Computed values

RPBE predicts that the Mo adatom on Mo/Si-terminated A15 Mo3Si(211) (ideal surface with the energetically preferred termination) (remark: the same calculation in r2SCAN missed its lab check on pure metals' adatoms; this ideal face wouldn't be stable in equilibrium) has a hopping barrier along [01-1] of 1.59 eV, an E_f + E_m, diffusion ∥ [01-1], stoichiometric, 300 °C of 2.37 eV, a migration energy barrier transverse to [01-1] of 1.28 eV, a ΔE_f + ΔE_m for diffusive transport perpendicular to [01-1], stoichiometric crystal at 300 °C of 2.06 eV and a hopping barrier across [01-1] measured from the deepest metastable state on the hop path of 0.73 eV. r2SCAN + harmonic transition-state theory predicts that an O vacancy near the interface of amorphous Al2O3 on amorphous InGaZnO4 (2.0 Å into the amorphous Al2O3 from interface 1, total charge +2, reaction: H in the O vacancy + H on a nearby anion → the vacancy + H2) (remark: one path at one site in one model; only H's modes are counted; no tunnelling; not checked against measurements) has a hydrogen/deuterium rate ratio of the forward reaction at 125 °C of 3.5, a hydrogen/deuterium rate ratio of the forward reaction at 400 °C of 2.3, a kinetic isotope effect on the reverse rate constant, k_H/k_D, at 125 °C of 2.4 and a kinetic isotope effect on the reverse rate constant, k_H/k_D, at 400 °C of 2.1. r²SCAN gives a gallium substitutional on aluminum neighboring an aluminum vacancy (Ga_Al–V_Al) in theta-Al2O3 (lowest-energy structure on the migration pathway) (remark: a rival form or path lies close; not checked against measurements) a lowest eigenvalue of the elastic dipole tensor in charge state -3, with the Fermi level at the VBM (positive for lattice expansion) of -5.8 eV, an intermediate principal value of the elastic dipole tensor (positive = expansive) for charge state -3, Fermi level at the VBM of 9.5 eV and a largest principal value of the elastic dipole tensor in charge state -3 with the Fermi level at the VBM (positive for lattice expansion) of 13.1 eV. ωB97M-V//ωB97X-D3(BJ) predicts that gaseous MnH(CO)⁻ (anion of: carbonylhydridomanganese) (remark: spin-contaminated) has a ground-state 2S + 1 value of 4. r2SCAN+rVV10 gives the reaction BH3(g) → BH2* + H* (dissociative adsorption) at two neighbouring top atoms (bare Si and bare Si) on otherwise H-covered Si(111) (1.15 nm² cell) (remark: this method missed its lab check on barriers; no saddle was found; the barrier from the intact adsorbed state is unknown) an activation energy from the start of the reaction path of 0.00 eV. HSE06 on r2SCAN+rVV10 geometries gives the 180° DW on (21-30) in wurtzite-type Zn0.833Mg0.167O (IDB* model, kink interval 2½ cells, step mechanism: kink motion, random configurations: 1, sites: 216) (remark: not checked against measurements) a domain wall energy of 156 mJ/m². r²SCAN predicts that polar orthorhombic (Pca21) HfO2 with Sn on 6.25% of the cation sites ((111) layer strained biaxially by -2%, random alloy modelled by a single Hf30Sn2O64 SQS, no domain walls, long axis as 1 and polarization direction as 3, fluorite taken as the nonpolar reference) (remark: not checked against measurements) has an elastic stiffness C44 of 100 GPa, an elastic stiffness C55 of 101 GPa and an elastic stiffness C66 of 145 GPa. HSE06-D3(BJ)//r2SCAN+rVV10 gives the reaction [C2H3O2]* + WF6 → F* + [C2H3O2]WF5 at a full inhibitor layer of acetic acid (bound by AcOH + NH2* → C2H3O2* + NH3; 4.3 per nm²), less one molecule per cell, on a-Si3N4 slab terminated by NH2 (4.3 nm⁻²) and NH (4.3 nm⁻²) (1.16 nm² supercell) (remark: not checked against measurements; its edge-sharing tetrahedra may be unusually reactive; one patch of a glass that a learned potential made; the slab has a lower form) an overall reaction energy, separated reactants to separated products of -0.03 eV. B2GP-PLYP-D3(BJ)//ωB97X-D3(BJ) gives gaseous InCpMe (name: (cyclopentadienyl)(methyl)indium) (remark: not checked against measurements) a vertical ionization energy of 6.48 eV, an adiabatic ionization energy (AIE) of 5.83 eV, an EA_v of 1.03 eV, an adiabatic EA with rearrangement of the anion of 1.83 eV and a vertical detachment energy of the rearranged anion of 2.42 eV. r2SCAN+rVV10 predicts that a short-circuited W(110)/Hf0.5Zr0.5O2(001)/W(110) capacitor with a polar Pca2_1 film (8 cation planes thick, ordered alloy, bcc W strained to fit the film, abrupt single-domain model, polarization counted from cubic fluorite, with 1/2 F added for each outermost cation at its top interface, polarized away from the top interface, at the interface that the polarization points away from) (remark: not checked against measurements) has a density of atomic contacts across the interface between film-side Hf and electrode-side W of 11.4 per nm², a shortest Hf(film)–W(electrode) distance of 3.16 angstrom, a mean separation of film Hf and electrode W atoms in contact across the interface of 3.61 angstrom, a density of atomic contacts across the interface between film-side Zr and electrode-side W of 11.4 per nm², a shortest Zr(film)–W(electrode) distance of 3.22 angstrom and a mean separation of film Zr and electrode W atoms in contact across the interface of 3.57 angstrom. PBE0-D3(BJ)/SMD//B3LYP-D4 with no outer waters gives the aqueous conversion of [Zn(C3H3O4)(H2O)5]⁺ (octahedral, singlet, ligand bound by 1 carboxyl O, protonated at carboxyl O) to [Zn(C3H3O4)(H2O)3]⁺ (trigonal bipyramidal, singlet, ligand bound by 2 carboxyl O, protonated at carboxyl O) (balanced by liquid water; ligand, in any protonation state: malonate) (remark: not checked against measurements) a Gibbs energy change under standard-state conditions at 25 °C of 3.9 kJ/mol. ωB97X-D3(BJ) gives gaseous ZrCpF2⁺ (singlet, cation of: (cyclopentadienyl)difluorozirconium) a shortest central atom–ligand distance d(Zr–C) of 2.426 angstrom, a maximum centre-to-ligand Zr–C distance of 2.470 angstrom, a distance from central Zr to ligand F of 1.879 angstrom, a Cg–Zr–F angle (Cg = Cp ring centroid) of 119 deg and a θ_F-Zr-F of 116 deg. RPBE//rev-vdW-DF2 gives COH adsorbed on the Si-terminated Mo5Si3(110) surface (remark: the same calculation in rev-vdW-DF2 missed its lab check) a formation energy relative to CH4(g), H2O(g) and H2(g) of 1.91 eV. r2SCAN+rVV10//rev-vdW-DF2 predicts that Ta2O5 (C2/m) (remark: not checked against measurements; has imaginary modes) has a formation energy of -3.10 eV atom⁻¹. As measured, Ta2O5 (phase not stated) has a formation enthalpy of -2090 kJ/mol (298 K). r2SCAN-D4//ωB97X-D3(BJ) gives gaseous BMe3(OH2) (name: aquatrimethylboron) (remark: not checked against measurements) a vertical ionization energy of 9.66 eV and an adiabatic ionization energy (AIE) of 8.40 eV. r2SCAN+rVV10 predicts that the AbA BcB AbA BaB AcA polytype of 5-layer WSe2 (stacking listed bottom to top, anions in uppercase) (remark: not checked against measurements) has a VBM at Γ relative to the vacuum level above of -5.098 eV, a share of the VBM partial charge density in layer 1 from the bottom of 8 %, a share of the VBM partial charge density in layer 2 from the bottom of 33 %, a share of the VBM partial charge density in layer 3 from the bottom of 35 %, a share of the VBM partial charge density in layer 4 from the bottom of 20 % and a share of the VBM partial charge density in layer 5 from the bottom of 5 %. rev-vdW-DF2 gives InMe3 adsorbed on bare Ta(110) (coverage 0.81 per nm², intact) (remark: the same calculation in r2SCAN+rVV10 missed its lab check; at best metastable, as a reacted form is lower in r2SCAN+rVV10) an energy of adsorption, negative when adsorption is favorable of -2.05 eV. r²SCAN gives O-deficient orthorhombic Pca2_1 HfO2 with uncompensated vacancies on 3.12% of the O sites (single-domain (111)-oriented film, -2% biaxial strain, Hf32O62 supercell, axis 1 along the long axis, axis 3 along the polarization referenced to fluorite) (remark: not checked against measurements) an e33 piezoelectric coefficient of -1.84 C/m2, an e31 piezoelectric coefficient of -1.23 C/m2, an e32 piezoelectric coefficient of -1.46 C/m2, an e15 piezoelectric coefficient of -0.12 C/m2 and an e24 piezoelectric coefficient of 0.71 C/m2. rev-vdW-DF2//r2SCAN+rVV10 gives the reaction O-H* + Ru(EtCp)2 → O-Ru(EtCp)* + EtCpH (Ru(EtCp)2 = bis(ethylcyclopentadienyl)ruthenium) at a full inhibitor layer of CF3COOH (bound by CF3COOH + OH* → C2O2F3* + H2O; 3.4 per nm²), less one molecule per cell, on amorphous SiO2 with 4.1 OH/nm² (1.45 nm² supercell) (remark: not checked against measurements; one patch of a glass that a learned potential made; the separated products may be too high; the slab has a lower form) an overall reaction energy, separated reactants to separated products of 2.04 eV. HSE06-D3//r2SCAN+rVV10 predicts that HCOOH on clean amorphous InGaZnO4 (coverage 0.86 per nm², reacted: split into CHO2 (on In and Zn) and H (on O), 1 O-H bond opened) (remark: not checked against measurements; one small patch, and a learned potential made the glass; other products may be lower) has a ΔE_ads, reactive, from the gas phase (exothermic < 0) of -2.23 eV. r2SCAN-D4//ωB97X-D3(BJ) predicts that the gas-phase dissociative electron attachment e⁻ + AlCpH → AlCp + H⁻ (remark: not checked against measurements) has a 0 K thermochemical limit for the reaction of 0.71 eV. ωB97M-V//PBE0-D3(BJ) predicts that the gas-phase reaction Rh(CO)3 → Rh(CO)2 + CO (remark: not checked against measurements) has a reaction enthalpy for bond cleavage at 298 K of 123.0 kJ/mol, a reaction Gibbs free energy at 298 K and 1 bar of 80 kJ/mol, a reaction Gibbs free energy at 500 K and 1 bar of 49 kJ/mol and a reaction Gibbs free energy at 700 K and 1 bar of 19 kJ/mol. one-shot HSE06 on r2SCAN+rVV10 orbitals and geometries predicts that a free-standing (110) film of 4 cation layers cut from polar orthorhombic (Pmn21) HfO2 (indexed on a 3.4 × 5.1 × 3.8 Å cell, bare) (remark: not checked against measurements; the k-mesh can miss a band edge) has a two-surface average ionization energy (IE) of 7.60 eV, a depth of the conduction band minimum below the vacuum level, averaged over both faces of 2.31 eV and a computed band gap E_g (counting any surface states) of 5.29 eV. detailed balance with unit sticking on RPBE//rev-vdW-DF2 predicts that adsorbed MoOBr4 on silicon-terminated MoSi2(10-11) (hexagonal polymorph) (remark: the same calculation in rev-vdW-DF2 missed its lab check on binding energies; the surface itself rearranges) has a log10(k_d/s⁻¹) for desorption at 200 °C of 3.2, a log10(k_d/s⁻¹) for desorption at 300 °C of 5.8 and a log10(k_d/s⁻¹) for desorption at 400 °C of 7.6. rev-vdW-DF2 gives an adlayer of tmeda on Co/Si-terminated CoSi2(110) (1.21 nm² cell, tmeda: tetramethylethylenediamine) a work function Φ at 0.8 nm⁻² of 3.61 eV, a layer-averaged Bader charge of the adsorbates at a surface density of 0.8 nm⁻² of 0.10 e, a work function Φ at 1.6 nm⁻² of 2.88 eV, a layer-averaged Bader charge of the adsorbates at a surface density of 1.6 nm⁻² of 0.02 e, a work function Φ at 2.5 nm⁻² of 3.02 eV and a layer-averaged Bader charge of the adsorbates at a surface density of 2.5 nm⁻² of 0.00 e. harmonic transition-state theory on optB88-vdW//rev-vdW-DF2 gives CH3CH(CH3)NC(CH3)NC(CH)CH3(ads) → CH3CH(CH3)NCCH3(ads) + CH3C(CH)N(ads) on mixed-terminated (Al/Ni) NiAl(110) (remark: the same calculation in rev-vdW-DF2 missed its lab check on barriers) a log10 of the rate constant of the forward reaction in s⁻¹ at 200 °C of 2.8, a log10 of the rate constant of the forward reaction in s⁻¹ at 300 °C of 4.6, a log10 of the rate constant of the forward reaction in s⁻¹ at 400 °C of 5.9 and a 300 °C reverse rate constant per site at unit coverages, log10(k/s⁻¹) of 5.3. RPBE on rescaled r2SCAN geometries gives a free-standing 0.48 nm diameter [111] nanowire of TiN (Fm-3m) (14 atoms per repeat, as Ti7N7, 300 K, current along the wire) (remark: not checked against measurements) a ballistic conductance at E − E_F = -0.2 eV of 1.28 G₀, a ballistic conductance at E − E_F = -0.1 eV of 1.14 G₀, a ballistic conductance at E − E_F = +0.1 eV of 1.01 G₀ and a ballistic conductance at E − E_F = +0.2 eV of 0.508 G₀. PBEsol ΔSCF on r2SCAN+rVV10 geometries gives a C atom (in C5MoO5; bonded to O and Mo, and to 3 Mo of the surface) of reacted Mo(CO)6 (split into C5MoO5 (on Mo and O) and CO (on Mo)) on O-covered Mo(110) (0.50 ML, threefold sites, 2×1) (θ = 0.89 nm⁻²) (remark: its lab check passed, but had no case like this; other products may be lower) a C 1s core-level binding energy relative to E_F (calibrated against one experimental peak) of 284.98 eV. r2SCAN+rVV10//rev-vdW-DF2 gives SiH2Cl2 adsorbed on Ru/Si-terminated CsCl-type RuSi(110) (remark: the same calculation in rev-vdW-DF2 missed its lab check; some starts fell apart, so it may be short-lived) an E_ad (negative = bound) of -1.89 eV and a formation energy relative to HCl(g), SiH4(g) and H2(g) of -3.56 eV. optB88-vdW//r2SCAN+rVV10 predicts that the reaction Hf(NMe2)4 → C8H23HfN4* + H* (by C-H scission; Hf(NMe2)4 = tetrakis(dimethylamido)hafnium) at a full inhibitor layer of 3-hexyne (bound by hexyne → C6H9* + ½ H2; 3.4 per nm²), less one molecule per cell, on bare W(110) surface (1.48 nm² supercell) (remark: not checked against measurements) has an apparent activation energy relative to the separated reactants of -0.14 eV, an activation barrier from the adsorbed state of 0.92 eV, a ΔE‡ shift of the TS level by the inhibitor (inhibited − uninhibited, best site on each) of 2.78 eV and an adsorbed-product state energy with respect to the isolated reactants of -0.66 eV. LC-ωPBE-D3(BJ)/SMD//B3LYP-D4 predicts that the aqueous oxidation of the Si-Si bond of SiH3-SiH3 (a cluster model of silicon) by H2O2 with NH3 (3 further explicit waters, etchant at 1 mol/L, its parts already together, multistep oxidation) (remark: this method missed its lab check) has an activation free energy at 25 °C (largest rise from the reactants or any earlier minimum) of 108.8 kJ/mol and a log10(k_Eyring/s⁻¹) per bond at 25 °C with 1 mol/L pre-associated etchant of -6.3. r²SCAN gives a Zn atom (bonded to 4 O; 2.72 Å from the defect) at an O vacancy (charge 0; the missing O was bonded to 2 In and 2 Zn; nearest metals Zn at 1.6 Å, In at 2.0 Å, Zn at 2.2 Å, In at 2.6 Å and Zn at 2.7 Å) in indium zinc oxide (amorphous, 1 In per 3 Zn) (remark: not checked against measurements; a learned potential made the glass; it may ionize in a larger cell; with the core hole its sign may differ) an initial-state Zn 1s core-level binding energy shift relative to the Zn average in the defect-free film of 0.24 eV and an initial-state ΔBE(Zn 1s) vs. the same atom without the defect of 0.19 eV.